{"compound": "molybdenum (Mo)", "space_group": "Im-3m", "system": "interstitial C paired with Ta substituting for Mo, 108 atoms in the defect-free supercell", "method": "PBEsol on rescaled r²SCAN geometries", "remark": "not checked against measurements", "binding energy (of the most stable configuration found, positive if they attract) [eV]": 0.141}
{"compound": "ruthenium metal (Ru)", "space_group": "P6_3/mmc", "system": "interstitial C paired with Ta substituting for Ru, separated by 4.55 Å, 1 host atom adjacent to both, 6 Ru around C, 96-site supercell", "method": "r2SCAN meta-GGA", "remark": "not checked against measurements; may not be converged with the k-mesh", "binding energy (positive if they attract) [eV]": -0.002}